When a monolayer of SnS-type PbGeSe2 whose upper sublayer holds Ge and Se and whose lower sublayer holds Pb and Se (polar input structure, geometry optimized) is calculated with DFT-r2SCAN (remark: not checked against measurements), the effective charge per metal atom averaged over the polar displacement is 4.5 e.